Computed values

According to SCAN0, Mg2Cd3S5 [R-3m] (+2% biaxial strain in the (10-10) plane, other dimensions held) has a calculated direct band gap of 3.308 eV. According to r2SCANh, SnGeSi$_{6}$ [#111] has a calculated direct band gap of 0.738 eV. At the HSE06 level, SbNO [Cc] (+0.5% biaxial strain in the (001) plane) shows a calculated direct band gap of 3.108 eV, a strain energy of 0.120 meV atom⁻¹ and a half-trace of the in-plane stress tensor (compression negative) of 0.197 GPa. According to PBE0, calcium nitride [#164] has a calculated direct band gap of 3.684 eV. Measurements on Ca3N2 (α, anti-bixbyite, Ia-3) find a band gap of 1.55 eV.